Calculated properties

PBEsol run on Ge2NiRuTi2(100) (Pmn2_1), 11.4-Å-thick slab finished: surface energy = 2.3 J/m²
PET-OMAD-S+D3(BJ) (machine-learned potential) run on rutile lead(IV) oxide, Nb substituting for Pb, 1/8 substitution finished: substitution energy = -6.4 eV